r2SCAN on r2SCAN+rVV10 geometries run on (101)-oriented α-cristobalite SiO₂ with a single-silanol surface concentration of 4.9 × 10¹⁴ cm⁻², C atom (in C2H7AlN; bonded to 2 H, C and Al) of the adsorbed product of the step O-AlEt2* + NH3 → O-AlEt(NH2)* + C2H6 (earlier: AlEt3 monomer binds at O-H and loses Et as C2H6), θ = 0.61 nm⁻² (remark: the product may have lower forms) finished: C Bader charge (ground state) = -0.66 e, Bader charge on C in the core-hole state, including the charge of the hole = -1.31 e, ΔN_Bader of the adsorbate (core-hole state minus ground state, overestimates charge transfer) = 0.09